First-principles data

r2SCAN+D3(BJ)-ATM run on Al₃Zn₃SbAs₂Se₃ (Cm, #8) finished: formation energy from the elements = -0.65 eV/atom